O-vacancy defect near the interface of an amorphous ZrO₂ film on amorphous Al₂O₃, 4.2 Å into the amorphous ZrO2 from interface 1, at a site bonded to 3 Zr
functional: HSE06 hybrid DFT
remark: one site in one model; the glass itself may hold the carrier; a nearby site is lower; a lower state of another sort isn't counted; a lower structure may be missing; this method missed its lab check; includes rebonding
Franck–Condon (vertical) transition level from charge +1 to +2, above Ev of a-ZrO₂: 2.78 eV
structural relaxation energy after vertical charging, q = +1 to q = +2: 1.44 eV
mass-weighted displacement ΔQ between charge states +2 and +1: 4.5 amu^½ Å